DFT results

Calculations on a Ga atom (bonded to 4 O at 1.83 to 1.85 Å) in amorphous In-Ga-O with In:Ga = 1:1 (quenched sample no. 4, free of defects) with LAK on r2SCAN geometries (remark: such values missed their lab check; a learned potential made the glass) yield a NQCC C_Q for Ga-71 of 12.7 MHz.
Calculations on RuAl [Pm-3m] (under a constant hydrostatic tension of 2 GPa, in shear on (110) along [001], other stresses relaxed, stress and strain counted from the hydrostatic state) with r2SCAN meta-GGA (remark: run without spin, though a magnetic state lies lower at the highest stress; past the first instability in r2SCAN) yield a min. phonon freq. (21% shear strain, small-supercell q-points, excl. Γ acoustic modes, imaginary if < 0) of -2.49 THz.
Calculations on the (101) surface plane of dinickel silicide (Ni2Si) [Pnma] (outer planes as cut: Ni/Si/Ni/Ni at depths of 0.0/0.3/0.5/0.6 Å, axes: 5.0 × 3.7 × 7.0 Å) with optB88-vdW//rev-vdW-DF2 (remark: not checked against measurements) yield a specific surface energy of 2.0 J/m^2.
Calculations on subsurface interstitial O under the Al/Co-terminated CoAl(110) surface (1.5 O atoms/nm², most stable site up to 2.15 Å deep) with rev-vdW-DF2 yield a vertical position of O above the clean surface's outermost atoms of -0.84 Å, an O–Al nearest-neighbour distance of 1.83 Å, an O–Co nearest-neighbour distance of 1.98 Å and an O Bader charge of -1.48 e.